Computed values

When a substitutional Al impurity at the Ga site adjacent to a substitutional Be impurity at the Ga site in GaN (charge 0, Cs symmetry, local vibrational mode: the 3rd highest of 8, in a phonon gap) is calculated with r2SCAN, the mode kinetic energy fraction on N at 1.72 Å from the defect Be atom (higher value of 2 such neighbors) is 0.30, the mode kinetic energy fraction on the defect Be is 0.24, the fractional contribution to the kinetic energy of the mode from one nitrogen atom located 1.73 Å from the defect beryllium is 0.20, the fractional contribution to the mode's kinetic energy from the smaller contributor of 2 nitrogen atoms 1.72 Å from the defect's beryllium is 0.05 and the polar angle θ of the displacement relative to c (defect Be) is 90 deg.